DFT results

4H-SiC (space group P63mc), Cl on C's site next to Sc on Si's site, 4H polytype, charge -2, on the C site with 4 Si at 1.88 to 1.90 Å and the Si site with 4 C at 1.88 to 1.89 Å
functional: r2SCAN meta-GGA
remark: such values missed their lab check
initial-state ΔBE(C 1s) vs. defect-free crystal (single atom at r = 2.6 Å from defect center): -1.24 eV
initial-state ΔEB(C 1s), defective minus perfect crystal, for a single atom 2.7 Å from the defect centre (lower signed value of 2 site types there): -1.49 eV
initial-state C 1s core-level binding energy shift relative to the pristine crystal for an atom 2.7 Å from the defect center (higher value of 2 inequivalent site types at that distance): -1.41 eV
initial-state ΔBE(C 1s) vs. defect-free crystal (single atom at r = 2.9 Å from defect center): -0.39 eV
initial-state ΔEB(C 1s), defective minus perfect crystal, for a single atom 3.6 Å from the defect centre (lower signed value of 2 site types there): -0.62 eV
initial-state C 1s core-level binding energy shift relative to the pristine crystal for an atom 3.6 Å from the defect center (higher value of 2 inequivalent site types at that distance): -0.56 eV